With r2SCAN+rVV10, we obtain for a surface W atom (bonded to 10 W, and to O of the adsorbate; 0.1 Å above the adsorbate-free surface's top heavy atom; one of 2 alike) beside reacted MoO2Cl2 (split into ClMoO2 (on W) and Cl (on W)) on bare W(110) (coverage 0.88 per nm²) (remark: other products may be lower) a shortest W–W bond of 2.70 Å, a largest bonded W–W distance of 3.33 Å and a length of the W-O bond to the adsorbed species of 1.95 Å.